Task: estimate the DFT (LDA) result for PdTe2 (P-3m1).
Answer: density of states within about 0.2 eV of the Fermi level 0.479 states/eV per atom and mean Fermi velocity 6.641 10⁵ m/s

Q: What does DFT (r2SCAN) give for CoCuAl2 (Fm-3m)?
A: The density of states within about 0.2 eV of the Fermi level is 0.510 states/eV per atom, the mean Fermi velocity is 5.541 10⁵ m/s, the shear modulus (Hill average) is 74.93 GPa, the Young's modulus (Hill average) is 195.2 GPa, the elastic constant C11 is 209.9 GPa and the elastic constant C12 is 142.8 GPa.

Task: estimate the DFT (r2SCAN) result for AuCu3-type YIn3 (Pm-3m) (at 8 GPa).
Answer: density of states within about 0.2 eV of the Fermi level 0.421 states/eV per atom

Task: estimate the DFT (PBE) result for Ag3Sn (Pm-3m).
Answer: density of states within about 0.2 eV of the Fermi level 0.292 states/eV per atom

Q: What does DFT (PBE) give for Tl (P63/mmc)?
A: The density of states within about 0.2 eV of the Fermi level is 0.449 states/eV per atom and the mean Fermi velocity is 10.51 10⁵ m/s.

Q: What does DFT (PBEsol) give for LaSi2 (No. 139)?
A: The density of states within about 0.2 eV of the Fermi level is 0.487 states/eV per atom and the mean Fermi velocity is 6.450 10⁵ m/s.

Q: What does DFT (PBE) give for Hf (No. 225)?
A: The density of states within about 0.2 eV of the Fermi level is 1.495 states/eV per atom, the mean Fermi velocity is 4.436 10⁵ m/s, the Drude plasma energy (mean over directions) is 6.135 eV and the resistivity times mean free path, ρλ (mean over directions) is 6.365 10⁻¹⁶ Ω m².

Q: What does DFT (PBE) give for rock salt CHf (No. 225) (under 4 GPa pressure)?
A: The density of states within about 0.2 eV of the Fermi level is 0.141 states/eV per atom.